Simulation summary

Calculations on KLiZnTe2 (potassium lithium zinc telluride) (I-4m2) with r2SCAN meta-GGA yield a cell parameter a of 4.384 Å, a c lattice constant of 14.93 Å, a crystal density of 4.242 g/cm^3, a mean distance to the closest neighbouring atom of 2.928 Å and an average distance from Li to its 4 nearest neighbors of 2.720 Å. With HSE12s, we obtain for the Ta-Rh compound TaRh (P4/nmm) a theoretical band gap of 0.00 eV. As measured, TaRh (phase not stated) has a band gap of 0 eV (a metal, no gap). Calculations on K2ZrF6 (P-31m) with DFT (PBEsol) yield a Hill shear modulus of 13.57 GPa, a Young's modulus (Voigt–Reuss–Hill average) of 35.59 GPa, a c11 of 48.38 GPa, a c12 of 23.55 GPa and a c13 of 24.80 GPa. Calculations on the Ba-Sr-Sc compound Ba2SrSc (P4mm) with optB88-vdW yield a mean atomic volume of 46.9 Å³ per atom. Calculations on NbSe2Cl2 (C2/m) with PBE0 yield a theoretical band gap of 2.27 eV. With HSE06 hybrid DFT, we obtain for Li3PS3 (R3m) a theoretical band gap of 3.34 eV. With HSE06 hybrid DFT, we obtain for Nb2Au (P-1) a mean atomic volume of 17.7 Å³ per atom. Calculations on InGa7Sb8 (F-43m) with PET-OMat-S (machine-learned potential) yield an energy relative to the composition-weighted average of InSb and GaSb in their F-43m forms of 8.760 meV atom⁻¹, a ν_H of 0.228, an empirical-model Hv of 4.003 GPa, an aggregate compressional wave velocity V_P of 3.763 km s⁻¹, a polycrystalline transverse sound velocity of 2.235 km s⁻¹ and a θ_D from the mean sound velocity of 235.0 K. Calculations on In2GaTe2Se (P-3m1) with HSEsol yield a mean atomic volume of 25.7 Å³ per atom. Calculations on Zr4In3 (P6/mmm) with DFT (PBEsol) yield a bulk elastic modulus of 108 GPa. With PET-MAD-S 1.6 (machine-learned potential), we obtain for the Ti-Ru compound Ti3Ru (Immm) (-2% biaxial strain in the (001) plane) a lowest zone-centre optic mode frequency (negative when imaginary) of 172.3 cm^-1. With SG4, we obtain for the La-Au-Ag compound LaAu4Ag2 (I4/mmm) an enthalpy of formation of -0.41 eV atom⁻¹. Calculations on hexagonal Mn3Ge (+2.4% biaxial strain in the (0001) plane) with r2SCAN meta-GGA yield a N(E) within ~0.2 eV of E_F of 0.746 states/eV per atom, a spin polarization near the Fermi level of -40.27 %, a maximum spin magnetic moment on a single atom of 3.724 μB, an E_strain of 6.273 meV atom⁻¹ and an average in-plane normal stress (+ tensile, − compressive) of 2.724 GPa. Experiment gives unstrained Mn3Ge (D0_19, P63/mmc) an ordered moment of 2.4 μB (for Mn, 77 K, composition Mn3.4Ge). With r2SCAN meta-GGA, we obtain for LiAgSO4 (I-4) a static dielectric constant κ of 5.5. Calculations on Ti4N (titanium nitride) (Pm-3m) (on the lattice of Zr4N) with DFT-LDA yield a N(E) within ~0.2 eV of E_F of 1.434 states/eV per atom and a maximum spin magnetic moment on a single atom of 0.000 μB. Calculations on PoAlGaS4 (I-4) with TM yield a mean atomic volume of 22.8 Å³ per atom. With DFT (PBEsol), we obtain for MgCdHg3O5 (P1) (remark: doubtful) a ⟨ε_∞⟩ of 7.057 and an orientationally averaged refractive index in the long-wavelength limit of 2.656. With GLLB-SC, we obtain for Ga2AlAs3 (gallium aluminum arsenide) (P3m1) (at 1 GPa) a theoretical minimum direct energy gap of 1.530 eV. Calculations on ordered MgLaAgSi1.5Ge0.5 (C2) with vdW-DF-cx (remark: doubtful: it includes the strain energy of another functional's geometry) yield an enthalpy of formation of -0.52 eV atom⁻¹. Calculations on the Ca-Cu-In compound Ca2CuIn (P4/mmm) (on the lattice of Ca2AgIn) with rev-vdW-DF2 (remark: doubtful) yield an average band velocity magnitude at E_F of 4.750 10⁵ m/s. With rVV10, we obtain for W2SSe3 (P-3m1) a N(E) within ~0.4 eV of E_F of 0.500 states/eV per atom. With AM05, we obtain for Mg2AgGaTe4 (magnesium silver gallium telluride) (I-42m) a bulk elastic modulus of 39 GPa. Calculations on InB3P2Sb2 (P-4m2) with r2SCAN meta-GGA (remark: without LO-TO splitting) yield a highest-frequency Γ mode without LO–TO splitting of 638 cm^-1. With DFT (PBEsol), we obtain for Ag6AsPS8 (Pm) (-2.4% uniaxial strain along [100], other dimensions held) a lowest zone-centre optic mode frequency (negative when imaginary) of 21.63 cm^-1.